{"compound": "SiF2(CH3)2 adsorbate on Mo(110)", "method": "optB88-vdW//rev-vdW-DF2", "remark": "the same calculation in rev-vdW-DF2 missed its lab check on binding energies", "Gibbs adsorption energy within the harmonic approximation at 200 °C and 10 Pa [eV]": 0.62, "Gibbs adsorption energy within the harmonic approximation at 300 °C and 10 Pa [eV]": 0.86, "Gibbs adsorption energy within the harmonic approximation at 400 °C and 10 Pa [eV]": 1.08}